Simulation summary

Bi1 K3 O3 (P213, No. 198) / DFT-r2SCAN / average surface energy γ_avg of the Wulff particle 0.35 J m-2 / flatness of the Wulff construction 1 / elongation of the Wulff shape 1 / sphericity of the Wulff shape 0.95 / formation energy ΔEf for a 5 nm crystallite -1.453 eV atom⁻¹
In11 Ni9 Rb2 (R-3m, No. 166) / r²SCAN+rVV10 / average surface energy γ_avg of the Wulff particle 0.34 J m-2 / largest {hkl} Wulff area fraction 80 % / flatness of the Wulff construction 7.43 / elongation of the Wulff shape 1 / sphericity of the Wulff shape 0.51 / formation energy ΔEf for a 5 nm crystallite -0.106 eV atom⁻¹
Al4 As2 Cs1 Ir8 Zn2 (P4/mmm, No. 123) / DFT-r2SCAN / average surface energy γ_avg of the Wulff particle 0.74 J m-2 / largest {hkl} Wulff area fraction 69 % / flatness of the Wulff construction 4.64 / elongation of the Wulff shape 1 / sphericity of the Wulff shape 0.64 / formation energy ΔEf for a 5 nm crystallite -0.485 eV atom⁻¹
Mn4 Pb4 W1 (C2/m, No. 12) / DFT-r2SCAN / average surface energy γ_avg of the Wulff particle 0.38 J m-2 / largest {hkl} Wulff area fraction 39 % / flatness of the Wulff construction 1.05 / elongation of the Wulff shape 2.5 / sphericity of the Wulff shape 0.79 / formation energy ΔEf for a 5 nm crystallite 0.345 eV atom⁻¹
KAlTe2 (I4/mcm) / r²SCAN+rVV10 / average surface energy γ_avg of the Wulff particle 0.35 J m-2 / largest {hkl} Wulff area fraction 35 % / flatness of the Wulff construction 1 / elongation of the Wulff shape 1.76 / sphericity of the Wulff shape 0.92 / formation energy ΔEf for a 5 nm crystallite -0.862 eV atom⁻¹
Br12 Mo6 S14 Ti1 (R-3m, No. 166) / r²SCAN+D4 / average surface energy γ_avg of the Wulff particle 0.19 J m-2 / largest {hkl} Wulff area fraction 46 % / flatness of the Wulff construction 1.83 / elongation of the Wulff shape 1 / formation energy ΔEf for a 5 nm crystallite -0.748 eV atom⁻¹
Cs2Se3S (P21/c) / r²SCAN+rVV10 / average surface energy γ_avg of the Wulff particle 0.22 J m-2 / largest {hkl} Wulff area fraction 24 % / flatness of the Wulff construction 1.13 / elongation of the Wulff shape 1.09 / sphericity of the Wulff shape 0.94 / formation energy ΔEf for a 5 nm crystallite -0.764 eV atom⁻¹
Ta2MoBAs (Cmcm) / r²SCAN+rVV10 / average surface energy γ_avg of the Wulff particle 1.05 J m-2 / largest {hkl} Wulff area fraction 70 % / flatness of the Wulff construction 4.5 / elongation of the Wulff shape 1.11 / sphericity of the Wulff shape 0.63 / formation energy ΔEf for a 5 nm crystallite -0.384 eV atom⁻¹
Ba1 C1 Ge1 (Immm, No. 71) / r²SCAN+rVV10 / average surface energy γ_avg of the Wulff particle 0.72 J m-2 / largest {hkl} Wulff area fraction 54 % / flatness of the Wulff construction 2.49 / elongation of the Wulff shape 1.19 / sphericity of the Wulff shape 0.78 / formation energy ΔEf for a 5 nm crystallite -0.345 eV atom⁻¹
Ca4 K1 Ni4 P12 Ru8 (Cmmm, No. 65) / DFT-r2SCAN / average surface energy γ_avg of the Wulff particle 0.47 J m-2 / largest {hkl} Wulff area fraction 76 % / flatness of the Wulff construction 6.78 / elongation of the Wulff shape 1.01 / sphericity of the Wulff shape 0.54 / formation energy ΔEf for a 5 nm crystallite -0.746 eV atom⁻¹
O6 Rb3 Te1 Y1 (R-3c, No. 167) / DFT-r2SCAN / average surface energy γ_avg of the Wulff particle 0.46 J m-2 / largest {hkl} Wulff area fraction 73 % / flatness of the Wulff construction 1 / elongation of the Wulff shape 3.07 / sphericity of the Wulff shape 0.81 / formation energy ΔEf for a 5 nm crystallite -1.986 eV atom⁻¹
Ba3 Cs1 Nb4 O13 (P4/mmm, No. 123) / DFT-r2SCAN / average surface energy γ_avg of the Wulff particle 0.49 J m-2 / largest {hkl} Wulff area fraction 66 % / flatness of the Wulff construction 3.82 / elongation of the Wulff shape 1 / formation energy ΔEf for a 5 nm crystallite -2.992 eV atom⁻¹
Cs2 F10 K2 Mg3 (I4/mmm, No. 139) / r²SCAN+rVV10 / average surface energy γ_avg of the Wulff particle 0.34 J m-2 / largest {hkl} Wulff area fraction 62 % / flatness of the Wulff construction 3.02 / elongation of the Wulff shape 1 / sphericity of the Wulff shape 0.71 / formation energy ΔEf for a 5 nm crystallite -3.474 eV atom⁻¹
SnAs2 (Pnnm) / DFT-r2SCAN (remark: with most of the surface rearranged) / average surface energy γ_avg of the Wulff particle 0.30 J m-2 / largest {hkl} Wulff area fraction 27 % / flatness of the Wulff construction 1.1 / elongation of the Wulff shape 1.1 / sphericity of the Wulff shape 0.93 / formation energy ΔEf for a 5 nm crystallite 0.068 eV atom⁻¹
CsScO2 (R-3m) / DFT-r2SCAN (remark: with most of the surface rearranged) / average surface energy γ_avg of the Wulff particle 0.22 J m-2 / largest {hkl} Wulff area fraction 36 % / flatness of the Wulff construction 1.46 / elongation of the Wulff shape 1 / sphericity of the Wulff shape 0.90 / formation energy ΔEf for a 5 nm crystallite -2.767 eV atom⁻¹
monoclinic tantalum ditelluride (C2/m, No. 12) / r²SCAN+rVV10 / average surface energy γ_avg of the Wulff particle 0.38 J m-2 / largest {hkl} Wulff area fraction 47 % / flatness of the Wulff construction 2.38 / elongation of the Wulff shape 1.03 / sphericity of the Wulff shape 0.79 / formation energy ΔEf for a 5 nm crystallite -0.330 eV atom⁻¹
alpha-AlF3 (R-3c), face: (0 0 1) / DFT-r2SCAN / average surface energy γ_avg of the Wulff particle 1.11 J m-2 / largest {hkl} Wulff area fraction 29 % / flatness of the Wulff construction 1 / elongation of the Wulff shape 1.02 / sphericity of the Wulff shape 0.96 / formation energy ΔEf for a 5 nm crystallite -3.777 eV atom⁻¹
gallium vanadate (P42/nmc, No. 137) / DFT-r2SCAN / average surface energy γ_avg of the Wulff particle 0.58 J m-2 / largest {hkl} Wulff area fraction 67 % / flatness of the Wulff construction 1 / elongation of the Wulff shape 1.95 / sphericity of the Wulff shape 0.83 / formation energy ΔEf for a 5 nm crystallite -2.238 eV atom⁻¹
As2 Cu3 In5 Se6 (I-43m, No. 217) / r²SCAN+rVV10 / average surface energy γ_avg of the Wulff particle 0.57 J m-2 / largest {hkl} Wulff area fraction 100 % / flatness of the Wulff construction 1 / elongation of the Wulff shape 1 / sphericity of the Wulff shape 0.90 / formation energy ΔEf for a 5 nm crystallite -0.368 eV atom⁻¹
LiMg2Zn3 (P63/mmc), face: (0 0 1) / DFT-r2SCAN / average surface energy γ_avg of the Wulff particle 0.91 J m-2 / largest {hkl} Wulff area fraction 32 % / flatness of the Wulff construction 1.11 / elongation of the Wulff shape 1 / sphericity of the Wulff shape 0.97 / formation energy ΔEf for a 5 nm crystallite -0.052 eV atom⁻¹
lithium disilicate (Ccc2, No. 37) / DFT-r2SCAN / average surface energy γ_avg of the Wulff particle 0.89 J m-2 / largest {hkl} Wulff area fraction 53 % / flatness of the Wulff construction 2.29
antiperovskite La3InN (Pm-3m) / DFT-r2SCAN / average surface energy γ_avg of the Wulff particle 0.96 J m-2 / largest {hkl} Wulff area fraction 43 % / flatness of the Wulff construction 1 / elongation of the Wulff shape 1 / sphericity of the Wulff shape 0.96 / formation energy ΔEf for a 5 nm crystallite -0.835 eV atom⁻¹
CsSr6N12 (I4/mmm) / r²SCAN+rVV10 / average surface energy γ_avg of the Wulff particle 0.32 J m-2 / largest {hkl} Wulff area fraction 57 % / flatness of the Wulff construction 2.73 / elongation of the Wulff shape 1 / formation energy ΔEf for a 5 nm crystallite -0.596 eV atom⁻¹
Zr5Cd4 (P4/mmm) / DFT-PBEsol / average surface energy γ_avg of the Wulff particle 1.57 J m-2 / largest {hkl} Wulff area fraction 43 % / flatness of the Wulff construction 1 / elongation of the Wulff shape 1.06 / sphericity of the Wulff shape 0.95 / formation energy ΔEf for a 5 nm crystallite 0.134 eV atom⁻¹
CmC2 (Cmcm) / DFT-r2SCAN / average surface energy γ_avg of the Wulff particle 1.18 J m-2 / flatness of the Wulff construction 1.25 / elongation of the Wulff shape 1.18 / sphericity of the Wulff shape 0.89 / formation energy ΔEf for a 5 nm crystallite -0.045 eV atom⁻¹
silicon dioxide (C2/m, No. 12) / r²SCAN+rVV10 (remark: with most of the surface rearranged) / average surface energy γ_avg of the Wulff particle 0.63 J m-2 / largest {hkl} Wulff area fraction 65 % / flatness of the Wulff construction 3.23 / elongation of the Wulff shape 1.4 / formation energy ΔEf for a 5 nm crystallite -2.888 eV atom⁻¹; vs lab value: SiO2 (phase not stated): mean surface energy = 0.2577 J/m² (powder, filler surface in air, sum of dispersion and polar components, gravimetric wetting measurement)
As1 Cs1 S3 (Immm, No. 71) / r²SCAN+rVV10 / average surface energy γ_avg of the Wulff particle 0.16 J m-2 / largest {hkl} Wulff area fraction 49 % / flatness of the Wulff construction 1.29 / elongation of the Wulff shape 1.15 / sphericity of the Wulff shape 0.84 / formation energy ΔEf for a 5 nm crystallite -0.581 eV atom⁻¹
Be4 Li5 Mo8 N32 Si12 (C2/m, No. 12) / r²SCAN+rVV10 / average surface energy γ_avg of the Wulff particle 0.99 J m-2 / largest {hkl} Wulff area fraction 78 % / flatness of the Wulff construction 6.21 / elongation of the Wulff shape 1.04 / sphericity of the Wulff shape 0.55 / formation energy ΔEf for a 5 nm crystallite -0.968 eV atom⁻¹
Na1 Nb4 S4 Ta14 (P4/mmm, No. 123) / DFT-r2SCAN / average surface energy γ_avg of the Wulff particle 0.74 J m-2 / largest {hkl} Wulff area fraction 74 % / flatness of the Wulff construction 5.47 / elongation of the Wulff shape 1 / sphericity of the Wulff shape 0.59 / formation energy ΔEf for a 5 nm crystallite -0.257 eV atom⁻¹
Al8 As2 Cs1 Os8 Ru8 Ti6 (P4/mmm, No. 123) / DFT-r2SCAN / average surface energy γ_avg of the Wulff particle 0.71 J m-2 / largest {hkl} Wulff area fraction 79 % / flatness of the Wulff construction 7.02 / elongation of the Wulff shape 1 / sphericity of the Wulff shape 0.53 / formation energy ΔEf for a 5 nm crystallite -0.491 eV atom⁻¹
dysprosium oxychloride (P4/nmm, No. 129), face: (0 0 1) / DFT-r2SCAN / average surface energy γ_avg of the Wulff particle 0.39 J m-2 / largest {hkl} Wulff area fraction 70 % / flatness of the Wulff construction 4.97 / elongation of the Wulff shape 1 / sphericity of the Wulff shape 0.62 / formation energy ΔEf for a 5 nm crystallite -3.388 eV atom⁻¹
HfZrRu2 (Fm-3m) / DFT-r2SCAN / average surface energy γ_avg of the Wulff particle 2.47 J m-2 / largest {hkl} Wulff area fraction 52 % / flatness of the Wulff construction 1 / elongation of the Wulff shape 1 / sphericity of the Wulff shape 0.97 / formation energy ΔEf for a 5 nm crystallite -0.463 eV atom⁻¹